DFT results

Formula; Symmetry; Case; expt.; Method; Remark; Result
KCuS; Pnma; (001) surface, 12.4 Å film; -; r2SCAN meta-GGA; -; γ_surf 0.38 J/m²
BaN6; P21/m; Sr substituting for Ba, 1 in 4; -; r2SCAN meta-GGA; -; "lattice parameter along the a axis 5.407 angstrom; b-axis lattice constant 4.310 angstrom; c-axis lattice parameter 9.568 angstrom; ⟨d_NN⟩ (dopant site, 9-fold coordination) 2.793 angstrom; per-atom volume change ΔV/V_0 -3.218 %"
RbSnTe2S; P-1; -; -; HISS; -; calculated smallest direct gap 1.863 eV
(0001) TiCo3 surface; P6_3/mmc; film thickness 18.5 Å; -; DFT (PBEsol); -; work function φ 4.86 eV
delafossite silver indium oxide; R-3m; antimony-on-silver substitution (SbAg), 1/7 substitution; -; PBEsol+D3(BJ)+SOC; doubtful: the moment doesn't fit the electron count, so bands are partly filled on this k-mesh; "cell spin magnetic moment 1.459 μB; largest atomic spin magnetic moment 0.318 μB; largest orbital moment magnitude on any atom 0.030 μB"
Ca2AgAu3Ge2S8; P2; -; -; HSE06 hybrid DFT; -; calculated band-gap energy 1.83 eV
Ti2Cu3Si; P63/mmc; (10-10) surface, 8.4 Å film; -; HSEsol; -; "mean density of states in a window of roughly ±0.2 eV centred on E_F 0.331 states/eV per atom; spin polarization near the Fermi level 27.31 %; largest atomic spin magnetic moment 1.304 μB"
MgCu4P2; -; (001) film, about 9 Å thick (on the ordered crystal's own axes), with Hg for the outermost Mg; -; vdW-DF2; -; work function φ 5.04 eV
cubic zinc peroxide; -; -; formation enthalpy -300 kJ/mol; TM; doubtful: it includes the strain energy of another functional's geometry; formation enthalpy -0.84 eV atom⁻¹
Sc3Ru2NiSn3; -; thin (10-10)-oriented layer, thickness ≈ 13 Å, indices referred to the ordered cell, Hf substituted for the outermost Sc; -; DFT-LDA; -; mean density of states in a window of roughly ±0.2 eV centred on E_F 0.646 states/eV per atom
(110) LaPt surface; Fm-3m; film thickness 16.8 Å; -; r²SCAN+SOC; -; work function φ 3.14 eV
CdZn3S3Se; Cm; (010) surface, 9.8 Å film; -; HSE06 hybrid DFT; -; ionisation energy 6.67 eV
Y3NiCu2Al3; P-62m; -; -; rMS-RPBEl; -; calculated band-gap energy 0.00 eV
ZrNbMn4; P-3m1; -; -; r²SCAN+rVV10; -; "mean density of states in a window of roughly ±0.4 eV centred on E_F 0.743 states/eV per atom; spin polarization near the Fermi level -9.53 %; largest atomic spin magnetic moment 3.432 μB"
Ta3Nb4N7; I4/mmm; -; -; DFT (PBEsol); -; "C33 598.5 GPa; C44 73.64 GPa; isotropic Poisson ratio (VRH) 0.337"
Sc2NiGa; P4/mmm; (110) surface, 9.1 Å film; -; r2SCAN meta-GGA; -; calculated band-gap energy 0.00 eV